Simulation summary

| Compound | Symmetry | Theory | Mean atomic volume [A^3/atom] |
|---|---|---|---|
| Ti5W4Al2B4C5 | P63/mmc | PBEsol | 10.7 |
| Cs2ZnSnSe4 | C2/c | r2SCAN+rVV10 | 33.4 |
| In₈Ga₇Al₁₆IrO₄₈ | P2 | HSE06 | 11.6 |
| La11Se8S8 | P-4 | r²SCAN | 26.5 |
| KBaHgSeSF | Pmmn | r2SCAN+rVV10 | 25.5 |
| W2AlC | P63/mmc | r²SCAN | 13.2 |
| KCu₁₆Be₇Si₈Te₃₁Br | Cm | HSEsol | 25.0 |
| Ta₃W₁₂MoN₂₄ | P-31m | PBEsol | 10.9 |
| La₃CSb | Pm-3m | r2SCAN+rVV10 | 27.6 |
| V7S8 | P-1 | r²SCAN | 16.4 |
| Ni₁₆CoSi₇O₃₂ | Cm | r2SCAN+U | 10.1 |
| Hf₈Pd₉Sn₇ | F-43m | r²SCAN | 20.9 |
| Sc₂HfO₅ | Cmc2₁ | r²SCAN | 13.4 |
| Ba₂ScTeO₆ | Fm-3m | r²SCAN | 14.4 |
| Pd₅RuTe₄ | C2 | r²SCAN | 21.3 |
| Au₄NbSb₄P₇F₄₈ | P1 | HSE06+D3 | 16.3 |